compound; space group; system; method; result; observed
Ni3AuSn2; P63/mmc, No. 194; (0001) plane strained biaxially by +1.5%; PBEsol; mean atomic volume 16.6 Å³/atom; -
cubic Laves phase LaAl2; -; -; revTPSS; theoretical E_gap 0.00 eV; band gap = 0 eV (a metal, no gap)
Li2TiBr6; P-31m, No. 162; -; LDA; theoretical direct gap Eg,dir 1.554 eV; -
CaCdV2O7; C2, No. 5; -; HSE06; Debye temperature from elastic constants 393.1 K; -
Al3BN2Sb2; Pm, No. 6; -; r2SCAN+D3(BJ); DOS within ~0.2 eV of EF 0.232 states/eV per atom; -
C4H10N2O4; P21/c, No. 14; -; r2SCAN+D3(BJ); "cell parameter a 3.598 angstrom; lattice parameter b 7.992 angstrom; unit-cell parameter c 11.35 angstrom; ρ 1.530 g/cm^3; mean distance to the closest neighbouring atom 1.112 angstrom; conventional unit cell angle β 93.45 degrees"; -
Mg2CdZnO4; Pm; -; PBEsol+D3; frequency of the lowest Γ-point optical mode (negative values denote imaginary frequencies) 64.24 cm-1; -
C2H12F6N6Ti; C2/m, No. 12; (001) plane strained biaxially by -1.2%; HSE06+D3; theoretical E_gap 4.40 eV; -